Si–N bond-breaking reaction between HF2⁻ and a cluster mimicking silicon nitride (SiF3-NHSi(NH2)3) under aqueous conditions, 3 added explicit waters, c(etchant) = 1 mol/L, associative path instead of the lowest path located by PBE0-D3(BJ)/SMD//B3LYP-D4 (remark: this method missed its lab check; ωB97M-V's Si-N barriers are far below those from measured etch rates) -> Gibbs energy barrier at 25 °C (largest rise from the reactants or any minimum reached first) 52.1 kJ/mol
O_i near the a-Al2O3/a-In3GaZn2O8 interface, d = 5.0 Å from interface 2 into a-Al2O3, first shell: 2 Al / 1 O (charge 0), 3 Al (charge -2) by DFT-r2SCAN (remark: one site in one model; a metastable level in HSE06; its depth differs with its charge; the same calculation in HSE06 missed its lab check) -> transition level above valence band of amorphous In3GaZn2O8 (0/-1) 1.00 eV, transition level above valence band of amorphous In3GaZn2O8 (-1/-2) 0.57 eV
(101)-oriented α-cristobalite SiO2 with 4.9 single surface silanol groups per square nanometer, etch step (*O)3SiF + HF(g) + H2O(g) → (*O)2SiF2 + *OH + H2O(g) (HF breaking the Si-O back bond, with H2O as the proton's relay; biaxially strained by -2%), lateral cell size: 1.57 nm² by HSE06-D3(BJ)//r2SCAN+rVV10 (remark: not checked against measurements) -> co-adsorption energy of both molecules before reaction (negative if bound) -1.26 eV, reaction energy (from the separated reactants to the separated products) 0.34 eV, reaction energy (from the separated reactants to the separated products, at the best site found) -0.32 eV, reaction energy (from the separated reactants to the adsorbed products, before desorption) -0.35 eV
tantalum phosphide [I4_1md], unsupported Ø 1.7 nm nanowire with [100] axial orientation, made, 48 atoms per unit cell, composition Ta24P24, T = 300 K, transport along the wire axis by PBEsol on rescaled r2SCAN geometries (remark: not checked against measurements; another spin state competes) -> ballistic conductance (Fermi level shifted by -0.2 eV) 5.33 G₀, ballistic conductance (Fermi level shifted by -0.1 eV) 5.15 G₀, ballistic conductance (Fermi level shifted by +0.1 eV) 7.25 G₀, ballistic conductance (Fermi level shifted by +0.2 eV) 6.92 G₀
Si2N2O [Cmc21], Al on Si's site next to a vacancy of N, in its lowest form at each charge by DD-r2SCAN (remark: not checked against measurements) -> relaxation volume (charge -1, Fermi level at the valence band top) 5.4 Å³, relaxation volume (charge -1, Fermi level at the conduction band bottom) -4.7 Å³
reaction Ti(N(CH3)2)2Cl2* → Ti(CH3NCH2)(N(CH3)2)Cl2* + H* on Si/Ti-terminated C54-TiSi2(131) (axes a < b < c) by RPBE//rev-vdW-DF2 (remark: this method puts whole depositions too far uphill) -> reaction energy (each species adsorbed separately) 0.04 eV
initially bare 4H-SiC(11-20), after adsorbing 14.9 F per nm², removal of one surface atom as SiF3(g), 1.07 nm² cell by RPBE//r2SCAN+rVV10 (remark: not checked against measurements; a rebuilt layer, which a real surface needn't reach; an upper bound) -> removal energy (at the easiest site found, with any ligands taken from the surface) 2.20 eV
intermetallic IrAl [Pm-3m], Li_Ir defect by DFT-r2SCAN (remark: not checked against measurements; the ideal crystal is unstable in this method; may not be converged with the cell's size) -> solution energy (against bulk Li and bulk Ir) 0.57 eV
ZnS(110) (B3 structure) with a partially dissociated H2S layer (1:1 with surface Zn, one-third present as SH + H), band of the free S-H stretch of hydrogen-bonded SH2 bonded to Zn (mixed with the S-H stretch of SH bonded to Zn; one mode per cell), slab model with a cell area of 1.2 nm² by rev-vdW-DF2 -> harmonic wavenumber 2540 cm-1
amorphous gallium zinc oxide with an atomic Ga:Zn ratio of 1:2, Ga atom (with a share of the trapped electrons; neighbours O at 1.88, 1.95 and 1.97 Å; nearest metal Zn at 2.40 Å; 5.83 Å from the defect) at interstitial H (charge -1; as a hydroxyl; nearest metals Zn at 2.2 Å, Zn at 2.4 Å, Zn at 2.5 Å, Zn at 2.6 Å and Zn at 2.7 Å) by r2SCAN ΔSCF (remark: not checked against measurements; a learned potential made the glass; metals trap two of the electrons, and in HSE06 such forms are almost never as stable as charge +1; includes a lasting rearrangement of the glass; without the cell's charged background, about 0.2 eV higher per unit of positive charge) -> core-level Ga 2p binding-energy shift (relative to its element's mean in the defect-free film) -0.51 eV
amorphous In-Ga oxide (In:Ga = 1:5), O atom (bonded to 3 Ga; 3.15 Å from the defect) at an O vacancy with two H 3.9 and 4.1 Å away (charge 0; as two H on metals; the missing O was bonded to 3 Ga; the metals nearest to the vacant site are Ga at 2.1 Å, Ga at 2.1 Å, Ga at 2.8 Å, Ga at 2.9 Å and Ga at 2.9 Å) by LAK on r2SCAN geometries (remark: such values missed their lab check; a learned potential made the glass; includes a lasting rearrangement of the glass) -> quadrupole coupling C_Q of ¹⁷O 4.67 MHz
aqueous cleavage of the Si-N bond of Si(NH2)(OH)2-NH2 (a cluster model of silicon nitride) by the HO2⁻ anion with its O-O bond intact, microsolvated by 3 extra waters, 1 mol/L etchant, associative route by DLPNO-CCSD(T)/CBS//B3LYP-D4 plus ωB97M-V/SMD solvation (remark: this method missed its lab check) -> Gibbs energy of the product complex relative to the separated reactants (25 °C) -31.2 kJ/mol
Zn0.67Mg0.33O (wurtzite), Be content 4.17% of cation sites, zero pressure, single Zn30Mg16Be2O48 SQS realization, lowest switching path found with all atoms free to move independently, 48 f.u. by DFT (LDA) (remark: not checked against measurements) -> switching barrier 56.1 meV per formula unit
interstitial Ti in amorphous ZrB2, relaxation started from the biggest holes in the network, averaged over sites by DFT-r2SCAN (remark: not checked against measurements; a learned potential made the glass) -> solution energy (against bulk Ti) -0.01 eV
AlN [P63mc], ordered alloy with B on 1 of 4 Al sites, wurtzite structure, neutral Al3BN4 cell of symmetry Cm, B fills whole (0001) planes, in tension along [0001], other stresses relaxed by RPBE (remark: not checked against measurements; the cell distorts with no load, and only one orientation of that was followed; B has broken a bond, so the cell is no longer wurtzite; earlier instabilities weren't tested) -> ideal tensile strength (first peak of the true stress) 46.7 GPa, engineering tensile strain at the peak stress 16.3 %, change in the ideal tensile strength from the pure host's 31.4 %
Ir(111) with no preadsorbed species, band of the bend of CH bonded to two C and Co (mixed with the C-C stretch of CH bonded to two C and Co; the 4th highest in wavenumber of 6 such; 2 modes per cell) at the reacting site after the step CoCp(CO)2 → Co(C5H5)(CO)* + CO*, slab model with a cell area of 1.0 nm² by rev-vdW-DF2 (remark: such values missed their lab check in r2SCAN+rVV10; the product may have lower forms) -> harmonic wavenumber (intensity-weighted mean) 989 cm-1
free-standing ZrO2 slab (parent phase: monoclinic P21/c, orientation: (-111), cation layers: 6), with 2 H2O taken up on each face, doped with 1 Ti for Zr per 44 Å² cell, dopants in the outermost cation layer by r2SCAN+rVV10 (remark: not checked against measurements; sensitive to the arrangement of H; the k-mesh can miss a band edge) -> ionisation energy (face near the dopants) 6.37 eV, ionisation energy (far face) 6.62 eV, electron affinity (face near the dopants) 2.71 eV, electron affinity (far face) 2.96 eV, calculated band gap (counting any surface states) 3.66 eV
ordered Ga0.5Al0.5Sb [P-4m2], Zr_Ga defect, alloy with ordered site occupancies by G0W0 from r2SCAN + r2SCAN+rVV10 relaxation energies (remark: spin-orbit coupling matters here, and is left out; less sure for a partly filled d or f shell; not converged with the cell's size; not checked against measurements) -> transition level above valence band (+1/0) 0.81 eV
reaction Rh(C2H4)2(Cp)* → Rh(C2H4)(Cp)* + C2H4* on Rh(111) precovered with 7.6 CO per nm², periodic surface cell of 1.57 square nanometres by optB88-vdW//rev-vdW-DF2 (remark: the same calculation in rev-vdW-DF2 missed its lab check on clean surfaces' barriers; any barrier to entering the layer is left out) -> energy of the transition state relative to the gas-phase reactant 0.01 eV
anatase titanium dioxide [I4_1/amd], Ni_Ti defect, charge -2, spin 1, about D2d symmetry, nucleus: Ti with 6 O at 1.86 to 2.03 Å, 2.99 Å from the atom with the most spin, mean of 4 alike by r2SCAN on HSE06 geometries (remark: not checked against measurements) -> quadrupole coupling eQVzz/h of ⁴⁷Ti -8.09 MHz
amorphous In-Zn oxide (In:Zn = 2:1), In atom (neighbours O at 2.07, 2.13, 2.15, 2.18 and 2.22 Å; nearest metal In at 2.93 Å; 5.6 Å from the defect) at an O vacancy holding one H (charge 0; as H on metal; the missing O was bonded to 3 In; nearest metals In at 1.8 Å, In at 2.3 Å, In at 2.3 Å, Zn at 3.1 Å and In at 3.5 Å) by DFT-r2SCAN (remark: not checked against measurements; a learned potential made the glass; it may ionize in a larger cell; this method's Ga and In couplings were 30 to 70% too small in two measured radicals; the isotropic part lacks core polarization; this form is never the stable one in HSE06) -> isotropic ¹¹⁵In hyperfine coupling 53.3 MHz, principal ¹¹⁵In hyperfine value (smallest in size) 51.9 MHz, principal ¹¹⁵In hyperfine value (middle in size) 52.1 MHz, principal ¹¹⁵In hyperfine value (largest in size) 56.0 MHz
Ni(iPr-amd)2 adsorbed on Al/Ni-terminated NiAl(110) precovered with 12.2 Al per nm², 1.64 nm² cell, iPr-amd: N,N'-diisopropylacetamidinate by r2SCAN+rVV10//rev-vdW-DF2 (remark: the same calculation in rev-vdW-DF2 missed its lab check on clean surfaces; the surface itself rearranges) -> adsorption energy (negative if bound) -3.44 eV
hydroxylated rutile SnO2(110), 4.7 OH_t and 4.7 OH_b per nm², Sn atom (in C4H12N2Sn; bonded to 2 N, and to 2 O of the surface) of the adsorbed product of the step O-H* + O-Sn(NMe2)3* → (O)2Sn(NMe2)2* + HNMe2 (earlier: Sn(NMe2)4 binds at O-H and loses NMe2 as HNMe2), at a coverage of 0.78/nm² by r2SCAN ΔSCF on r2SCAN+rVV10 geometries (remark: its lab check passed, but had no case like this; its calibration, in a metal, may not carry over; the product may have lower forms) -> core-level Sn 3d5/2 binding energy (from the vacuum level of the adsorbate-free surface, calibrated to one measured line) 492.26 eV
gallium nitride, Hg_Ga defect, charge +1, spin 1, about Cs symmetry, nucleus: Ga with 4 N at 1.93 to 1.96 Å, 3.92 Å from the atom with the most spin, mean of 2 alike by PBEsol on HSE06 geometries (remark: the isotropic part lacks core polarization) -> isotropic ⁶⁹Ga hyperfine coupling a -13.9 MHz, axial ⁶⁹Ga hyperfine coupling b (A∥ = a + 2b) 1.26 MHz